Calculated properties

[r²SCAN on HSE06 geometries] m-ZrO2, substitutional strontium on the zirconium site, charge -1, spin 1/2, about C1 symmetry, nucleus: Zr with 7 O at 2.05 to 2.25 Å, 3.14 Å from the atom with the most spin (remark: this charge is never the stable one): C_Q(⁹¹Zr) = -20.3 MHz, atomic spin population (Voronoi partitioning) = -0.004 electrons
[HSE06 hybrid DFT] ordered Hf0.5Zr0.5O2 in Pc, substitutional aluminum on the zirconium site complexed with an interstitial hydrogen atom, polar orthorhombic phase, Hf and Zr in alternate (001) planes, charge -1, spin 1/2, about C1 symmetry, nucleus: Zr with 7 O at 2.06 to 2.28 Å, 3.47 Å from the atom with the most spin (remark: not checked against measurements; this charge is never the stable one): C_Q(⁹¹Zr) = -17.7 MHz, η_Q = 0.82
[DD-PBE0 on HSE06 geometries] ZrSiO4 in I41/amd, Al on Si's site next to a vacancy of O, charge +2, spin 1/2, about C1 symmetry, nucleus: Zr with 8 O at 2.10 to 2.28 Å, 2.24 Å from the atom with the most spin: C_Q(⁹¹Zr) = 10.3 MHz, atomic spin population (Voronoi partitioning) = -0.011 electrons